RPBE on r2SCAN geometries predicts that substitutional Nb on the W site in amorphous WSi2 (averaged over sites) (remark: not checked against measurements; a learned potential made the glass) has a substitution energy (against bulk Nb and bulk W) of -0.59 eV.

rev-vdW-DF2 predicts that one fluorine atom incorporated on the aluminum sublattice in the outermost plane of the aluminum-terminated (100) face of NiAl (remark: this method missed its lab check on pure metals; the clean slab may be magnetic; metastable, as the impurity lies over 1 eV lower away from the site) has a substitution energy (F taken from gaseous HF minus ½ H2, Al returned to solid Al) of 1.62 eV.

BEEF-vdW on rescaled rev-vdW-DF2 geometries predicts that As in place of one Ni atom 3.4 Å below the ferromagnetic Ni(100) surface (remark: the same calculation in rev-vdW-DF2 missed its lab check on pure metals) has a substitution energy (As taken from gaseous AsH3 minus 3/2 H2, Ni returned to ferromagnetic solid Ni) of -1.15 eV and a segregation energy (from the like site 5.2 Å deep, negative if this site is favored) of 0.02 eV.

r2SCAN+rVV10 on rescaled rev-vdW-DF2 geometries gives a substitutional Mg atom in the top layer of Mo(111) (remark: the same calculation in rev-vdW-DF2 missed its lab check on pure metals) a substitution energy (Mg taken from solid Mg, Mo returned to solid Mo) of -0.99 eV and a segregation energy (from the like site 5.2 Å deep, negative if this site is favored) of -2.40 eV.

PBEsol on r2SCAN geometries gives substitutional P on the Ta site in amorphous Cu50Ta50 (averaged over sites) (remark: not checked against measurements; a learned potential made the glass; only 2 sites gave a value) a substitution energy (against bulk P and bulk Ta) of -1.07 eV.

r2SCAN+rVV10 on rescaled rev-vdW-DF2 geometries predicts that one H atom replacing one Si atom 4.5 Å under the Si-terminated (011) face of IrSi (b < a < c, H at the edge of the vacancy, including the vacancy formation energy) (remark: the same calculation in rev-vdW-DF2 missed its lab check on pure metals; a whole plane shifted sideways, so it may depend on the slab's size) has a substitution energy (H taken from gaseous ½ H2, Si returned to solid Si) of 2.85 eV.

RPBE on rescaled rev-vdW-DF2 geometries gives one iridium atom incorporated on the cobalt sublattice of CoSi at 0.1 Å below the Co/Si-terminated (100) face (remark: the same calculation in rev-vdW-DF2 missed its lab check on pure metals; the clean slab may be magnetic) a substitution energy (Ir taken from solid Ir, Co returned to ferromagnetic solid Co) of -0.43 eV.

r2SCAN+rVV10 on rescaled rev-vdW-DF2 geometries gives Sn_Si in tetragonal MoSi2(110) (Mo/Si termination, site depth 2.3 Å) (remark: the same calculation in rev-vdW-DF2 missed its lab check on pure metals) a substitution energy (Sn taken from solid α-Sn, Si returned to solid Si) of 2.20 eV and a segregation energy (from the like site 4.5 Å deep, negative if this site is favored) of 0.11 eV.

RPBE on rescaled rev-vdW-DF2 geometries predicts that a single Zr_Ru defect on a site 2.3 Å under the stepped (10-15) surface of Ru (remark: the same calculation in rev-vdW-DF2 missed its lab check on pure metals) has a substitution energy (Zr taken from solid Zr, Ru returned to solid Ru) of -0.79 eV and a segregation energy (from the like site 3.9 Å deep, negative if this site is favored) of -0.20 eV.

DFT (r2SCAN) predicts that substitutional Si on the Pd site in amorphous Pd80Si20 (averaged over sites) (remark: not checked against measurements; a learned potential made the glass) has a substitution energy (against bulk Si and bulk Pd) of -0.18 eV.

r2SCAN+rVV10 on rescaled rev-vdW-DF2 geometries gives Hf substituting for one Si atom at a depth of 5.4 Å in Sc-terminated ScSi(010) (axes c < a < b) (remark: the same calculation in rev-vdW-DF2 missed its lab check on pure metals; run without spin, though it may be magnetic) a substitution energy (Hf taken from solid Hf, Si returned to solid Si) of 4.02 eV.

PBEsol on r2SCAN geometries predicts that substitutional Si on the Ta site in amorphous Ta39Al14N47 (averaged over sites) (remark: not checked against measurements; a learned potential made the glass) has a substitution energy (against bulk Si and bulk Ta) of 1.87 eV.